Calculated properties

[HSE06 with spin–orbit coupling] GaGeO3 (P-31m, #162), n-type conduction: maximum PF/τ at 300 K = 2.3 ×10¹⁰ W/(m K² s), maximum PF/τ at 600 K = 6.3 ×10¹⁰ W/(m K² s), maximum PF/τ at 900 K = 11 ×10¹⁰ W/(m K² s)
[r2SCAN and r2SCAN+rVV10] Ge2TeS2 (Cc) (remark: signs depend on the cell's orientation): electro-optic coefficient r23 = -2.06 pm/V, electro-optic coefficient r51 = -1.63 pm/V, electro-optic coefficient r42 = -1.08 pm/V, electro-optic coefficient r33 = -0.28 pm/V
[r2SCAN+rVV10] Sn2TeAt2 (R-3m): one-dimensional rms displacement of Sn atoms at 298 K = 0.140 Å, one-dimensional rms displacement of Te atoms at 298 K = 0.108 Å, one-dimensional rms displacement of At atoms at 298 K = 0.133 Å
[DFT (r2SCAN)] Cd2Nb2O7 (Ima2, #46): specific isochoric heat capacity c_v at T = 298 K = 0.420 J/g·K
[DFT (r2SCAN)] NaLiCO3 (P-6) (remark: has imaginary modes): maximum imaginary frequency in the phonon spectrum (given as negative) = -43 cm⁻¹, highest lattice vibrational frequency = 1592 cm⁻¹, highest LO phonon frequency at Γ = 1592 cm⁻¹
[r2SCAN with spin–orbit coupling] Pt5TlAs (P4/mmm, #123), holes (remark: The undoped crystal's own electrons and holes change the coefficient by 10 μV/K or more up to 10²⁰ per cm³ at 300 K, up to 10²¹ at 600 K and up to 10²¹ at 900 K, and the second set's often at heavier doping and lower temperature too. Those values, of which some even have their sign reversed, hang on the overlap, and on giving electrons and holes the same relaxation time. r2SCAN can close a real gap. HSE06 gives these bands no gap): thermopower S with 1e+18 carriers/cm³ at 300 K = -2 uV/K, thermopower S with 1e+19 carriers/cm³ at 300 K = -2 uV/K, thermopower S with 1e+20 carriers/cm³ at 300 K = -2 uV/K, thermopower S with 1e+21 carriers/cm³ at 300 K = 4 uV/K
[r2SCAN with spin–orbit coupling] NiAs-type BaO (P63/mmc), electrons: thermopower S with 1e+18 carriers/cm³ at 300 K = -524 uV/K, thermopower S with 1e+19 carriers/cm³ at 300 K = -328 uV/K, thermopower S with 1e+20 carriers/cm³ at 300 K = -147 uV/K, thermopower S with 1e+21 carriers/cm³ at 300 K = -42 uV/K
[DFT (r2SCAN)] LaGaOS2 (Pca21, #29), T = 300 K: frequency below which phonons contribute 50% of κ_L = 49 cm⁻¹, frequency below which phonons contribute 90% of κ_L = 139 cm⁻¹
[r2SCAN+rVV10] WTe2 (P-6m2, #187), T = 300 K: phononic part of the thermal conductivity for heat flow along the crystallographic a axis = 29 W/mK, LTC along the b-axis = 29 W/mK, c-axis lattice thermal conductivity = 0.95 W/mK
[r2SCAN+rVV10] Ba3P2S8 (P-3m1) (remark: has imaginary modes): maximum imaginary frequency in the phonon spectrum (given as negative) = -41 cm⁻¹, highest lattice vibrational frequency = 635 cm⁻¹, highest LO phonon frequency at Γ = 634 cm⁻¹
[DFT (r2SCAN)] glaserite-type K3TmV2O8: wavenumber ν̃ of the most intense IR line = 763 cm⁻¹, integrated molar absorption coefficient of the strongest IR band = 6146 km/mol, total IR intensity = 10784 km/mol, highest LO frequency of the IR-active modes = 1011 cm⁻¹
[HSE06 with spin–orbit coupling] CuSi2P3 (Cc, #9), holes: maximum PF/τ at 300 K = 15 ×10¹⁰ W/(m K² s), maximum PF/τ at 600 K = 30 ×10¹⁰ W/(m K² s), maximum PF/τ at 900 K = 43 ×10¹⁰ W/(m K² s)
[r2SCAN+rVV10 and r2SCAN] Ag2SiTe2Se (Cmc21, #36) (remark: signs depend on the cell's orientation): piezo constant e15 = -0.13 C/m2, piezo constant e24 = -0.06 C/m2, piezo constant e31 = -0.04 C/m2, piezo constant e32 = -0.16 C/m2, piezo constant e33 = -0.19 C/m2
[HSE06 with spin–orbit coupling] PtSnO4 (I41md, #109), n-type conduction: thermopower S with 1e+18 carriers/cm³ at 600 K = -602 uV/K, thermopower S with 1e+19 carriers/cm³ at 600 K = -406 uV/K, thermopower S with 1e+20 carriers/cm³ at 600 K = -224 uV/K, thermopower S with 1e+21 carriers/cm³ at 600 K = -111 uV/K
[DFT (r2SCAN)] Ti5Se4 (I4/m, #87), 3d core orbital of selenium, reference: 2H-NbSe2, in space group 194: Fermi-level-referenced binding energy (BE) = 54.72 eV, core-level binding energy shift = 1.62 eV, core-level shift excluding final-state screening = 1.36 eV, final-state contribution to the CLS = 0.26 eV
[r2SCAN and r2SCAN+rVV10] Sr2Ca2BiSbO (I4mm): total (electronic + ionic) dielectric constant = 17.7
[DFT (r2SCAN)] NaLi2AsO4 (Pmn21, #31): 44 component of the elastic stiffness tensor in Voigt notation = 20.2 GPa, 55 component of the elastic stiffness tensor in Voigt notation = 46.9 GPa, 66 component of the elastic stiffness tensor in Voigt notation = 48.7 GPa
[HSE06 with spin–orbit coupling] CuAl2AsSe2 (I-4m2), electrons: thermopower S with 1e+18 carriers/cm³ at 900 K = -495 uV/K, thermopower S with 1e+19 carriers/cm³ at 900 K = -305 uV/K, thermopower S with 1e+20 carriers/cm³ at 900 K = -162 uV/K
[HSE06 with spin–orbit coupling] Ag2SiTe3 (Cmc21, #36): undoped conductivity σ along lattice vector a divided by scattering time τ at 600 K = 4.7e-05 ×10¹⁸ per Ω m s, undoped conductivity σ along lattice vector a divided by scattering time τ at 900 K = 0.0040 ×10¹⁸ per Ω m s, intrinsic b-axis conductivity normalised by the relaxation time τ at 600 K = 5.4e-05 ×10¹⁸ per Ω m s, intrinsic b-axis conductivity normalised by the relaxation time τ at 900 K = 0.0048 ×10¹⁸ per Ω m s, c-axis electrical conductivity per relaxation time σ/τ of the undoped material at 600 K = 0.00011 ×10¹⁸ per Ω m s, c-axis electrical conductivity per relaxation time σ/τ of the undoped material at 900 K = 0.0088 ×10¹⁸ per Ω m s
[r2SCAN+rVV10] ordered Mg0.5Zn0.5Se (Pnma, #62): vibrational Helmholtz energy A_vib at 50 K = 30 meV per atom, vibrational Helmholtz energy A_vib at 100 K = 25 meV per atom, vibrational Helmholtz energy A_vib at 200 K = 3 meV per atom, vibrational Helmholtz energy A_vib at 298 K = -29 meV per atom, vibrational Helmholtz energy A_vib at 600 K = -172 meV per atom, vibrational Helmholtz energy A_vib at 1000 K = -420 meV per atom
[r2SCAN with spin–orbit coupling] SrAg2GeSeS3 (P1, #1), holes (remark: The undoped crystal's own electrons and holes change the coefficient by 10 μV/K or more up to 10¹⁸ per cm³ at 900 K, and the second set's often at heavier doping and lower temperature too. Those values hang on the gap, and on giving electrons and holes the same relaxation time. r2SCAN usually makes a gap too narrow. HSE06 gives these bands a gap of 1.25 eV): thermopower S with 1e+18 carriers/cm³ at 900 K = 372 uV/K, thermopower S with 1e+19 carriers/cm³ at 900 K = 342 uV/K, thermopower S with 1e+20 carriers/cm³ at 900 K = 162 uV/K
[DFT (r2SCAN)] BaGeTeO6 (P312, #149): largest thickness-shear coupling k² = 0.2 %, maximum e_31,f of a clamped film = 0.16 C/m2, largest piezoelectric energy harvesting (PEH) figure of merit = 0.27 GPa
[HSE06 with spin–orbit coupling] YF3 (P-3c1, #165), holes: thermopower S with 1e+18 carriers/cm³ at 600 K = 769 uV/K, thermopower S with 1e+19 carriers/cm³ at 600 K = 571 uV/K, thermopower S with 1e+20 carriers/cm³ at 600 K = 374 uV/K, thermopower S with 1e+21 carriers/cm³ at 600 K = 190 uV/K
[r2SCAN with spin–orbit coupling] Mg2ZnP2 (P3m1, #156), holes: thermopower S with 1e+18 carriers/cm³ at 300 K = 463 uV/K, thermopower S with 1e+19 carriers/cm³ at 300 K = 271 uV/K, thermopower S with 1e+20 carriers/cm³ at 300 K = 126 uV/K, thermopower S with 1e+21 carriers/cm³ at 300 K = 55 uV/K